| Compound | Space group | Functional | Rms displacement at 298 K (Ba, a) [Å] | Rms displacement at 298 K (Ba, b) [Å] | Rms displacement at 298 K (Ba, c) [Å] | Rms displacement at 298 K (Se, a) [Å] | Rms displacement at 298 K (Se, b) [Å] | Rms displacement at 298 K (Se, c) [Å] |
|---|---|---|---|---|---|---|---|---|
| BaFSe | C2/m | r2SCAN+rVV10 | 0.098 | 0.098 | 0.118 | 0.112 | 0.124 | 0.124 |